DFT results

1. bare (0001) surface of α-Al2O3, ordered monolayer of the thiol C11H22S (R-SH → RS* + H*, R = undec-10-enyl, H* on a surface anion): rev-vdW-DF2 (remark: this kind of calculation missed its lab check) grafting density σ with minimum energy per molecule (σ = 2.56, 3.41 or 5.11) 2.56 molecules/nm²
2. ScRhSi in Pnma, r2SCAN-relaxed structure, b < a < c: PBEsol + Boltzmann transport with a constant relaxation time (remark: the same calculation in r2SCAN missed its lab check on Hall coefficients for a constant mean free path; the mean Hall coefficient's sign depends on the scattering that is assumed) low-field ordinary Hall constant at 295 K for a field applied along the a direction (positive if hole-like) 1.61 ×10⁻¹⁰ m³/C, ordinary RH at 295 K (H ∥ b, low-field limit, negative if electron-like) 0.959 ×10⁻¹⁰ m³/C, ordinary part of the weak-field Hall coefficient at 295 K for H//c (RH < 0 if electron-like) -3.28 ×10⁻¹⁰ m³/C, directionally averaged low-field Hall coefficient R0 at T = 295 K -0.238 ×10⁻¹⁰ m³/C